DFT results

[r2SCAN with HSE06 band edges] O₁₁Se₂V₂ (C2/c), Nb_V (remark: further charges may be stable): emission width at 300 K (electron capture at charge +3) = 0.74 eV
[r2SCAN with HSE06 band edges] double perovskite barium magnesium tungstate (Fm3̄m), Vac_Ba (remark: further charges may be stable): emission width at 300 K (electron capture at charge -1) = 0.66 eV
[r2SCAN with HSE06 band edges] ZnWO4 (P2/c), N on O's site, site 4g at 0.24 0.12 0.6 (remark: further charges may be stable): emission width at 300 K (electron capture at charge 0) = 0.67 eV
[r2SCAN with HSE06 band edges] Al₂MgO₆Ti (R3), Sc_Mg (remark: further charges may be stable): emission width at 300 K (hole capture at charge 0) = 0.67 eV
[r2SCAN with HSE06 band edges] CdS₂Zn (Pmc2₁), N_S, Wyckoff position 2b at (0.5, 0.35, 0.85): emission width at 300 K (electron capture at charge 0) = 0.35 eV
[r2SCAN+rVV10 with HSE06 band edges] Cd₄SSe₃ (Pmn2₁), Seᵢ: emission width at 300 K (electron capture at charge +1) = 0.33 eV
[r2SCAN with HSE06 band edges] Hf2ON2 (I4/mmm), N vacancy (remark: further charges may be stable): emission width at 300 K (electron capture at charge +2) = 0.44 eV
[r2SCAN with HSE06 band edges] Cu₃Ga₃Se₈Si (P4̄), Sn_Ga, on the 2g position, fractional coordinates 0, 0.5, 0.74: emission width at 300 K (hole capture at charge 0) = 0.28 eV
[r2SCAN with HSE06 band edges] BaO₆PdTe (P312), K_Ba (remark: further charges may be stable): emission width at 300 K (electron capture at charge 0) = 0.46 eV
[r2SCAN with HSE06 band edges] Lu₆O₁₂W (R3̄), Cl_O, 18f site at (0.03, 0.18, 0.89): emission width at 300 K (hole capture at charge 0) = 0.69 eV
[r2SCAN with HSE06 band edges] O₇S₃Si₂Y₄ (I4₁/amd), Vac_Y, Wyckoff position 16h (0, 0.01, 0.34) (remark: further charges may be stable): emission width at 300 K (electron capture at charge -2) = 0.57 eV
[r2SCAN with HSE06 band edges] Al₃InN₄ (Cm), N_Al, Wyckoff position 2a (0.5, 0, 0.5) (remark: further charges may be stable): emission width at 300 K (electron capture at charge +1) = 0.54 eV
[r2SCAN with HSE06 band edges] CsNa8B21O36 (I-4), Mg on Na's site, site 8g at 0.1 0.39 0.95 (remark: further charges may be stable): emission width at 300 K (hole capture at charge 0) = 1.24 eV
[r2SCAN with HSE06 band edges] zirconium oxysulfide (P2₁3), Fe_Zr: emission width at 300 K (hole capture at charge -2) = 0.39 eV
[HSE06] hafnon (hafnium orthosilicate), Ta_Si: emission width at 300 K (hole capture at charge 0) = 0.75 eV
[r2SCAN+rVV10 with HSE06 band edges] ScI3 (R-3), interstitial I: emission width at 300 K (electron capture at charge 0) = 0.37 eV